Calculated properties

## layered hexagonal (held flat) AlN with Mg on 16.7% of the cation sites and Zr on 16.7% of the cation sites, clamped to the wurtzite phase's (0001) plane at +1% biaxial strain, one quasi-random Al32Mg8Zr8N48 cell
r2SCAN+rVV10 results
remark: the same calculation in HSE06 missed its lab check
theoretical electronic band gap (counting any defect levels): 1.0 eV

## perovskite CaTiO3 with 1 Bi and 1 K for Ca per 8 formula units, lowest arrangement found, stress-free, space group Pmm2
DD-PBE0 on r2SCAN+rVV10 geometries results
remark: not checked against measurements; functionals give different space groups
theoretical electronic band gap: 3.7 eV